First-principles data

| formula | case | theory | remark | result |
|---|---|---|---|---|
| Si$_{0.5}$Ge$_{0.5}$(100)-p(2×2) (clean, asymmetric-dimer model) | surface Si atom (bonded to Si and Ge, and to 2 O of the adsorbate; 0.8 Å below the adsorbate-free surface's top heavy atom) beside reacted O2 (split into O (on Si) and O (on Ge and Si)), adsorbed at a surface density of 0.82 × 10¹⁴ per cm² | r²SCAN ΔSCF on r²SCAN+rVV10 geometries | one random arrangement of the alloy; other products may be lower | core-level Si 2p3/2 binding energy (from the vacuum level of the adsorbate-free surface, calibrated to one measured line) 105.60 eV; core-level Si 2p3/2 binding-energy shift (relative to the substrate's own line) 1.39 eV; initial-state part of the Si 2p3/2 shift (relative to the substrate's own line) 0.85 eV; final-state (screening) part of the Si 2p3/2 shift (relative to the substrate's own line) 0.54 eV |
| bare β-Si$_{3}$N$_{4}$ (10$\bar{1}$0) surface | surface Si atom (bonded to 4 N; 0.6 Å below the adsorbate-free surface's top heavy atom; one of 3 alike) beside intact adsorbed EtOH, adsorbed at a surface density of 0.76 × 10¹⁴ per cm² | PBEsol ΔSCF on r²SCAN+rVV10 geometries | its lab check passed, but had no case like this; a bond of the surface opens | core-level Si 2p3/2 binding energy (from the vacuum level of the adsorbate-free surface, calibrated to one measured line) 108.13 eV; core-level Si 2p3/2 binding-energy shift (relative to the substrate's own line) 0.86 eV |
| H-covered Si(100)-p(2×1) with all dimers doubly occupied (one H per dimer Si) | surface Si atom (bonded to H and 2 Si, and to N of the adsorbate; 0.1 Å above the adsorbate-free surface's top heavy atom) beside intact adsorbed NH2, adsorbed at a surface density of 0.85 × 10¹⁴ per cm² | HSE06 ΔSCF on r²SCAN+rVV10 geometries | its lab check passed, but had no case like this; at best metastable, as a reacted form is lower; a bond of the surface opens | core-level Si 2p3/2 binding energy (from the vacuum level of the adsorbate-free surface, calibrated to one measured line) 104.61 eV; core-level Si 2p3/2 binding-energy shift (relative to the substrate's own line) 0.69 eV |
| clean (010)-oriented NiSi surface (Pnma convention, b shorter than a and c) | surface Si atom (bonded to 6 Ni and Si, and to Ti of the adsorbate; 1.4 Å below the adsorbate-free surface's top heavy atom) beside reacted TiI4 (split into I2Ti (on Ni and Si), I (on Si) and I (on Ni)), adsorbed at a surface density of 0.89 × 10¹⁴ per cm² | RPBE ΔSCF on r²SCAN+rVV10 geometries | its lab check passed, but had no case like this; the thin slab distorts; the surface is metastable, as it has a lower form; other products may be lower | core-level Si 2p3/2 binding energy (from the Fermi level, calibrated to one measured line) 99.59 eV; core-level Si 2p3/2 binding-energy shift (relative to the substrate's own line) -0.09 eV |
| low-cristobalite SiO$_{2}$ (101) facet terminated by single silanols at 4.9/nm² | Si atom (in C3H9O5Si; bonded to 3 O, and to O of the surface) of the adsorbed product of the step O-SiMe(OMe)2* + O3 → O-Si(OMe)2(OOOMe)* (earlier: SiMe(OMe)3 binds at O-H and loses OMe as MeOH), adsorbed at a surface density of 0.61 × 10¹⁴ per cm² | HSE06 ΔSCF on r²SCAN+rVV10 geometries | its lab check passed, but had no case like this; the product may have lower forms | core-level Si 2p3/2 binding energy (from the vacuum level of the adsorbate-free surface, calibrated to one measured line) 108.67 eV; core-level Si 2p3/2 binding-energy shift (relative to the substrate's own line) -0.02 eV |
| (111)-oriented CoSi$_{2}$ with a bare surface ending in the atomic planes Si, Co, Si | surface Si atom (bonded to 3 Co and 3 Si, and to Cl of the adsorbate; 0.1 Å below the adsorbate-free surface's top heavy atom; one of 3 alike) beside reacted SnCl4 (split into Cl2Sn (on Co and Si) and 2 × Cl (on Co and Si)), adsorbed at a surface density of 0.91 × 10¹⁴ per cm² | r²SCAN ΔSCF on r²SCAN+rVV10 geometries | its lab check passed, but had no case like this; other products may be lower | core-level Si 2p3/2 binding energy (from the Fermi level, calibrated to one measured line) 99.68 eV; core-level Si 2p3/2 binding-energy shift (relative to the substrate's own line) 0.29 eV; initial-state part of the Si 2p3/2 shift (relative to the substrate's own line) 0.31 eV; final-state (screening) part of the Si 2p3/2 shift (relative to the substrate's own line) -0.02 eV |